Simulation summary

| formula | space group | system | functional | result |
|---|---|---|---|---|
| Fe₄B₆O₁₃ | I4̄2m | - | r²SCAN+U+rVV10 | G-modulus 75 GPa; Young modulus 198 GPa |
| Ta₂WAu | P4/nmm | - | r2SCAN | ρ_calc 17.98 g/cm^3; decomposition energy ΔE_d (compound minus competing phases) 18 meV atom⁻¹; cohesive energy 6.92 eV/atom; total DOS at the Fermi energy 0.52 per eV per atom |
| LuScN₂ | R3̄m | - | HSE06 | computed minimum direct band gap 1.75 eV; computed band gap including spin-orbit coupling 0.81 eV |
| silicon sesquioxide | R3̄ | - | r²SCAN+rVV10 | volume 15.2 Å³ per atom |
| Co₂TaSbO₆ | P3̄ | - | r²SCAN+U+rVV10 | net spin moment 0.00 μB per atom |
| SrCa₂Zr₆N₉ | C2/m | - | r2SCAN | volume 13.1 Å³ per atom |
| La₃Mg₃Ni₂Al | P6̄2m | - | PBEsol | net spin moment 0.00 μB per atom |
| Rh₅AgIn₆ | Pmmm | (010) facet | r²SCAN+rVV10 | surface energy 1.26 J m⁻² |
| CuInI₂ | I4̄2d | - | HSE06+D3 | computed electronic band gap 1.90 eV |
| Ta₆B₄C₅ | C2/m | spin-unpolarized | r2SCAN | ρ_calc 12.95 g/cm^3; cohesive energy 7.94 eV/atom; total DOS at the Fermi energy 0.241 per eV per atom |
| CsNaSr6Nb16O32 | Pm | - | r2SCAN | equilibrium crystal shape (ECS) elongation 1.02; particle flatness (Wulff model) 4.2; surface area fraction of the dominant form on the equilibrium crystal shape 69 %; mean specific surface energy of the Wulff polyhedron 0.69 J m⁻²; formation energy ΔE_f for a 5 nm crystallite -2.690 eV/atom; sphericity of the Wulff shape 0.64 |
| Pt₅Sn₂ | P4/mmm | (113) facet | r2SCAN | E_vac − E_F 5.05 eV |